Simulation summary

Task: estimate the r2SCAN result for A15 W (-1% uniaxial deformation along [111]) (remark: doubtful: the average over energy may be far from the value at the Fermi level itself, and can even change the other way).
Answer: density of states within about 0.2 eV of the Fermi level 0.325 states/eV per atom

Q: What does PET-OMat-S (machine-learned potential) give for CdBe3S3Te [R3m, No. 160] (remark: without LO-TO splitting)?
A: The highest zone-center phonon is 551 cm-1.

Q: What does HSE06 give for ordered Al2.5In0.5NAs2 [P3m1, No. 156] (remark: doubtful: it includes the strain energy of another functional's geometry)?
A: The formation energy is -0.36 eV/atom.

Q: What does LDA give for B2 W0.5Mo0.5 (+2% (001) biaxial strain, out-of-plane dimension fixed)?
A: The density of states within about 0.2 eV of the Fermi level is 0.541 states/eV per atom, the mean Fermi velocity is 6.252 10⁵ m/s, the energy relative to the unstrained cell is 24.65 meV/atom and the mean in-plane stress, positive in tension is 13.63 GPa.